Calculated properties

RbRhSb (P4/nmm, #129) by DFT-PBE => magnetic moment 0.00 μB per atom
Ra₃Fe₄O₈Cl₂ (C2/m, #12) by DFT-r2SCAN => magnetic moment 0.00 μB per atom
Fe₅Al (C2/m, #12) by DFT-r2SCAN => magnetic moment 2.06 μB per atom
TlBaBiF6 (P-6) by HSEsol => magnetic moment 0.00 μB per atom